crystal & space group & case & method & polar angle θ of the displacement relative to c (other Al of the two in the defect) [°] \\
\hline
hexagonal La2O3 & P-3m1 & Al_La–Al_La pair, charge 0, Ci but nearly C2h symmetry, local vibrational mode: the highest of 7 & r²SCAN & 89 \\